DFT results

Task: estimate the SevenNet-0 (machine-learned potential) result for hexagonal SnPt2Li in P63/mmc, #194.
Answer: formation energy from the elements -0.51 eV atom⁻¹

Q: What does GGA-PBEsol give for rock-salt SnTe?
A: The formation energy from the elements is -0.28 eV atom⁻¹.
Measurements on it find a formation enthalpy of -61.2 kJ/mol (NaCl structure (B1), 298 K).

Q: What does PET-OMat-S (machine-learned potential) give for trigonal InAuTe2 in P3m1, #156?
A: The formation energy from the elements is -0.22 eV atom⁻¹.

Task: estimate the PET-OMat-S (machine-learned potential) result for orthorhombic ordered Si0.5Sn0.5 in Ama2, #40.
Answer: formation energy from the elements 0.19 eV atom⁻¹

Q: What does LDA give for a 2D form of monoclinic ordered Hf0.5Ti0.5SeTe in Pm, #6 (1 monolayer) (remark: doubtful: it includes the strain energy of another functional's geometry)?
A: The formation energy from the elements is -0.91 eV atom⁻¹.

Task: estimate the PET-OMat-S (machine-learned potential) result for monoclinic Al2Sc2GaInN6 in Cm, #8.
Answer: formation energy from the elements -1.06 eV atom⁻¹

Task: estimate the PET-MAD-S 1.6 (machine-learned potential) result for NaCu4Sb2 in R-3m.
Answer: formation energy from the elements -0.11 eV atom⁻¹

Task: estimate the GGA-PBE result for rhombohedral GeBiSbTe4 in R3m, #160 (remark: doubtful: it includes the strain energy of another functional's geometry).
Answer: formation energy from the elements -0.15 eV atom⁻¹

Task: estimate the GGA-PBEsol result for monoclinic ordered Sn0.125Si0.1875Ge0.6875 in Pm, #6.
Answer: formation energy from the elements 0.06 eV atom⁻¹

Task: estimate the PET-OMat-S (machine-learned potential) result for tetragonal Ti4ZrHf2N7 in I4mm, #107.
Answer: formation energy from the elements -1.77 eV atom⁻¹

Task: estimate the r²SCAN result for tetragonal FeCdO2 in I4122, #98 (remark: doubtful).
Answer: formation energy from the elements -1.15 eV atom⁻¹

Task: estimate the revPBE result for Pd2GeSi in Pmn21 (remark: doubtful: it includes the strain energy of another functional's geometry).
Answer: formation energy from the elements -0.39 eV atom⁻¹